DFT results

methylated amorphous SiO2 (a model of SiOCH), with 2.8 Si-CH3 and 1.4 OH per nm², HfI4 adsorbed, 1.45 nm² cell / transition-state theory on optB88-vdW//r2SCAN+rVV10 (remark: not checked against measurements; one patch of a glass that a learned potential made; the slab may have a lower form) / Arrhenius activation energy of molecular desorption at 250 °C: 0.91 eV / log10 of the molecular desorption rate constant in s⁻¹ at 150 °C: 7.0 / log10 of the molecular desorption rate constant in s⁻¹ at 250 °C: 9.1 / log10 of the molecular desorption rate constant in s⁻¹ at 350 °C: 10.5 / log10 of the molecular desorption rate constant in s⁻¹ at 450 °C: 11.5